When a neutral Pd-on-Mg antisite in Mg2Sc3Pd3 [P63/mcm] (32-atom cell) is calculated with r2SCAN meta-GGA, the N(E) within ~0.4 eV of EF is 0.717 states/eV per atom.

When a (001) slab of InPt₈ [I4/mmm] (7.9 Å slab) is calculated with r2SCAN meta-GGA, the mean nearest-neighbour (NN) spacing is 2.741 Å, the film thickness (nucleus to nucleus) is 6.571 Å and the min. internuclear distance is 2.710 Å.

We ran rSCAN on a (010) slab of anticotunnite Li₂S (5.6 Å slab) (remark: doubtful: it includes the strain energy of another functional's geometry) and found that its E_surf is 0.62 J m-2.

When the (11-20) surface of V4InC2As [P-6m2] (7.6 Å film) is calculated with HSE06 hybrid DFT, the calculated bandgap is 0.00 eV.

We ran r2SCAN meta-GGA on the (010) surface of Cd2Hg3STe4 [Cm] (4.5 Å film) and found that its electron affinity (EA) is 3.63 eV.

We ran revTPSS on Pd₂CaBa₃O₆ [C2] (remark: doubtful) and found that its harmonic mean of the directional hole effective masses is 2.060 m_e.

When neutral Snᵢ in SnHf₂Se₅Te [Cm] (27-atom host supercell, chemical potentials taken from the elemental phases) is calculated with HSE06+D3(BJ) (remark: doubtful: it includes the strain energy of another functional's geometry), the formation enthalpy is -0.19 eV.

When Sn_{Pt} in tetragonal Pt₂Si (substitution level 1/16) is calculated with r2SCAN meta-GGA, the N(E) within ~0.4 eV of EF is 0.353 states/eV per atom.

We ran rMS-RPBEl on a two-dimensional crystal of Nb₂Se₃ [P3m1] (3-layer-thick film) and found that its N(E) within ~0.2 eV of EF is 0.466 states/eV per atom.

We ran HSE06 hybrid DFT on a (100) slab of Ir₂TiScLa [I-4m2] (4.3 Å slab) (remark: doubtful: it includes the strain energy of another functional's geometry) and found that its E_surf is 1.33 J m-2.

We ran r2SCAN meta-GGA on S_{Te} (site 1 of 2) in Sn₂SrTe₃ [C2/m] (substitution level 1/15) (remark: doubtful: the cells may differ in a second way, such as a distortion that only some of them made, so their differences needn't come from the stated change) and found that its substitutional energy is -0.54 eV.

We ran BEEF-vdW on a (101)-oriented slab of InAg₂ (parent-cubic {610} orientation, thickness of about 8 Å, with replacement of the outermost indium by tin) and found that its work function Φ is 4.51 eV.

We ran MACE-MPA-0 (machine-learned potential) on Cr₂MoNbC₂ [P4mm] and found that its B0 is 305 GPa.

We ran r2SCAN+D3(BJ)+SOC on a sheet of NbSn2PtS8 [P2/m] (2 layers) and found that its cleaving energy is 0.32 J m-2.

When a neutral C vacancy (site 3 of 4) in Zr6TiC7 [R-3m] (42-atom cell) is calculated with DFT (PBEsol), the N(E) within ~0.4 eV of EF is 0.178 states/eV per atom.

We ran r2SCAN meta-GGA on a neutral Ge-on-Mn antisite in orthorhombic MnNiGe [Pnma] (24-atom cell, from the pure elements) and found that its formation enthalpy is 2.36 eV.